Computed values

| Compound | Space group | System | Functional | Result |
|---|---|---|---|---|
| N<sub>5</sub>Ti<sub>3</sub>VZr (1 1 0) | I4mm | 4.3 Å thick | r²SCAN | density of states within about 0.2 eV of the Fermi level 0.489 states/eV per atom; spin polarisation near the Fermi level 4.03 %; largest spin moment on one atom 1.375 μB |
| MoRu | P-6m2 | neutral Mo antisite on the Ru site (Mo<sub>Ru</sub>), 36-atom supercell at +1.2% (0001) epitaxial strain | PBEsol | mean outward shift of the defect site's first shell of neighbours 0.019 Å; largest shift of a host atom 0.022 Å |
| ordered ThSi<sub>0.5</sub>Ge<sub>0.5</sub> | Pmc2<sub>1</sub> | neutral vacant Th site (Va<sub>Th</sub>) (next to 4 Ge and 3 Si), supercell of 32 atoms | r²SCAN | density of states within about 0.4 eV of the Fermi level 0.625 states/eV per atom |
| AgAu<sub>2</sub>F<sub>8</sub>Na | I422 | - | PBEsol | density 6.564 g/cm³; mean distance to the nearest neighbour 2.029 Å; lattice constant a 5.687 Å; lattice constant c 10.59 Å; mean distance from Ag to its 8 nearest neighbours 2.473 Å; mean distance from Na to its 8 nearest neighbours 2.461 Å |
| SeTeW | P6<sub>3</sub>mc | - | rev-vdW-DF2 | lattice constant a 3.418 Å; lattice constant c 13.57 Å; density 9.448 g/cm³; mean distance to the nearest neighbour 2.616 Å; mean spacing of the layers 6.783 Å |
| SeTe<sub>5</sub>Zn<sub>6</sub> | P31m | neutral vacant Te site (Va<sub>Te</sub>) (site 1 of 2), 36-site supercell, all Δμ = 0 relative to the elemental phases | PBEsol | formation energy 3.10 eV |
| ordered W<sub>0.5</sub>Mo<sub>0.5</sub>SSe | P3m1 | As-on-S substitution (As<sub>S</sub>) (site 1 of 4), 1 of 12 replaced | r²SCAN+D3(BJ) | lattice constant a 3.242 Å; lattice constant c 25.29 Å; mean distance from the doped site to its 3 nearest neighbours 2.520 Å; change in volume per atom -0.024 % |
| ordered In<sub>0.5</sub>Al<sub>0.5</sub>As<sub>0.5</sub>Sb<sub>0.5</sub> (11-20) | R3m | 8.8 Å thick | PBEsol | electron affinity 3.95 eV |
| NaCoZr2F11 | C2/m | - | WC | largest spin moment on one atom 2.693 μB |
| ordered PtS<sub>0.5</sub>Se<sub>1.5</sub> | P3m1 | - | r²SCAN | density of states within about 0.4 eV of the Fermi level 0.192 states/eV per atom |
| ordered In<sub>0.5</sub>Ga<sub>0.5</sub>S (1 0 0) | Pmn2<sub>1</sub> | 5.7 Å thick | PBEsol | mean distance to the nearest neighbour 2.303 Å; distance between the film's outermost nuclei 4.314 Å; shortest distance between two atoms 2.158 Å |
| ordered Mg<sub>0.5</sub>Cd<sub>0.5</sub>S | - | (11-20)-oriented slab, ~8 Å slab cut parallel to {110} of the cubic parent structure, with Se occupying the outermost S sites | PBEsol | mean distance to the nearest neighbour 2.461 Å; height between the outermost atoms 6.968 Å; distance from a replaced site to the nearest atom of the rest of the film 2.487 Å |
| Mo<sub>2</sub>Re | Fmmm | - | LDA | density of states within about 0.2 eV of the Fermi level 0.891 states/eV per atom; mean Fermi velocity 6.527 10⁵ m/s |
| IrNi<sub>3</sub>Si<sub>4</sub> | Pm | Ga-on-Si substitution (Ga<sub>Si</sub>) (site 4 of 4), 1 of 16 replaced | PBEsol | substitution energy 0.45 eV |
| MnMo | Cmmm | - | PBEsol | formation energy 0.12 eV per atom |
| SSe<sub>2</sub>Zn<sub>3</sub> (1 0 0) | Cmc2<sub>1</sub> | 17.6 Å thick | LDA | electron affinity 4.25 eV |